Computed values

r2SCAN+D3(BJ)-ATM predicts that CaZnHf2O6 in Imm2 has a mean electron effective mass of 0.47 electron masses.
DFT (PBEsol) predicts that Na2PbGeTe3Se in Cm has a mean electron effective mass of 0.34 electron masses.
HLE17 gives CuGa3As2Se2 in P-4m2 a mean electron effective mass of 0.05 electron masses.
PBEsol+D3(BJ) gives HInS2 in R3m a mean electron effective mass of 0.17 electron masses.
revTPSS predicts that LiBaIrH6 in F-43m has a mean electron effective mass of 0.63 electron masses.
DFT (PBEsol) gives K2SnH6 in P-3m1 a mean electron effective mass of 0.38 electron masses.
r2SCAN meta-GGA predicts that CsTaO3 in Cmmm has a mean electron effective mass of 0.49 electron masses.
HSE06 hybrid DFT predicts that Na2In2OSe3 in C2 has a mean electron effective mass of 0.24 electron masses.